First-principles data

a-In-Zn-O (cation ratio In:Zn = 1:3), defectless by r2SCAN with semicore states (remark: such values missed their lab check; a learned potential made the glass) → highest average absolute ⁶⁷Zn quadrupole coupling constant C_Q of 7 quenched models 22.1 MHz, 1σ inter-sample scatter of the mean ⁶⁷Zn NQCC magnitude, C_Q, over 7 quenched models 0.9 MHz